crystal; space group; case; method; remark; result
Y₄Al₂O; I4/mmm; -; r2SCAN; -; density of states within about 0.2 eV of the Fermi level 0.430 states/eV per atom
Mn₂Fe₃Pd₃Ni₂; P4mm; -; PBEsol; not the ground state; bulk modulus 180 GPa
YNbSe4; I41/a; -; PBEsol; -; highest zone-centre vibration of the computed cell 293.3 cm⁻¹
Zr₂Ti₃Ni₂; C2/m; Co_{Ni}, substitution level 1/8; PBEsol; -; substitution energy -0.06 eV
KBa₂BiO₅(100) surface; Immm; d_slab = 8.6 Å; HISS+SOC; -; ionization energy 5.36 eV
Ta3O7F; Cmmm; (010) surface, 16.0 Å film; SevenNet-l3i5+D3(BJ) (machine-learned potential); -; surface energy 1.39 J/m²
Sr₂GeO₄; Fddd; -; PBEsol; -; volume 15.8 Å³ per atom
Hf₅Se₄; I4/m; V_{Se} (q = 0), simulation box of 27 atoms; HSE06; -; density of states within about 0.4 eV of the Fermi level 0.433 states/eV per atom